Computed values

According to DFT (r2SCAN), K2CaTiO4 (Pmn21) has a hole mass (along b) of 7.0 m_e, a hole mass (along c) of 28 m_e and a hole mass (along a) of 33 m_e. At the r²SCAN+rVV10 level, LiSrGdTe3 (Cmcm, orthorhombic) shows a hole mass (along c) of 0.29 m_e, a hole mass (along a) of 1.1 m_e and a hole mass (along b) of 1.2 m_e. According to r²SCAN+rVV10, TbDyI6 (C2, monoclinic) has a hole mass (at 12° from the normal to the ab plane) of 0.64 m_e, a hole mass (at 12° from a) of 1.8 m_e and a hole mass (along b) of 4.0 m_e. According to DFT (r2SCAN), CdSbS2Br (C2/m, monoclinic) has a hole mass (along b) of 0.80 m_e, a hole mass (at 2° from the normal to the bc plane) of 1.4 m_e and a hole mass (at 2° from c) of 7.3 m_e.